DFT results

Mg₁₄NiCrO₁₆ [Pmmm, No. 47] by DFT (r2SCAN) -> average on-site plus induced spin moment μs per Ni 1.74 μB, average on-site plus induced spin moment μs per Cr 3.76 μB
CoTiF₆ [C2/m, No. 12] by r²SCAN+U -> average on-site plus induced spin moment μs per Co 3 μB
VCo₂Ir [P4/mmm, No. 123] by DFT (r2SCAN) -> average on-site plus induced spin moment μs per V 0.83 μB, average on-site plus induced spin moment μs per Co 1.27 μB
SrFeF5 [Immm] by r²SCAN+U -> average on-site plus induced spin moment μs per Fe 5 μB
BaCo₂(PO₄)₂ [P3̄, No. 147] by r²SCAN+U -> average on-site plus induced spin moment μs per Co 3 μB
Tl3CdFe2F9 [C2] by r²SCAN+U -> average on-site plus induced spin moment μs per Fe 4 μB
VRu3 [P63/mmc] by DFT (r2SCAN) -> average on-site plus induced spin moment μs per V 0.31 μB
ScZrVNi₃ [R3m, No. 160] by DFT (r2SCAN) -> average on-site plus induced spin moment μs per V 1.49 μB
KAg2MoBr8 [P-1] by DFT (r2SCAN) -> average on-site plus induced spin moment μs per Mo 2.1 μB
MnRh₅S₈ [F4̄3m, No. 216] by DFT (r2SCAN) -> average on-site plus induced spin moment μs per Mn 4.32 μB
langasite Ba₃Fe₃NbSi₂O₁₄ by r²SCAN+U -> average on-site plus induced spin moment μs per Fe 5 μB
EuZrS₃ [Pnma, No. 62] by r²SCAN+U -> average on-site plus induced spin moment μs per Eu 6.98 μB
La₃Fe₂Si₇ [Cmmm, No. 65] by DFT (r2SCAN) (remark: With all its spins parallel, the crystal lies 26 meV per spin above this order in r2SCAN, which is far less than in the model. So its spins don't follow the model, and none of these values can be relied on) -> average on-site plus induced spin moment μs per Fe 1.32 μB
B19 VPt by DFT (r2SCAN) -> average on-site plus induced spin moment μs per V 1.44 μB
LiAg₃Ir₂O₆ [C2/m, No. 12] by DFT (r2SCAN) -> average on-site plus induced spin moment μs per Ir 1 μB
Ca₂AlRhO₆ [C2/m, No. 12] by DFT (r2SCAN) -> average on-site plus induced spin moment μs per Rh 1.99 μB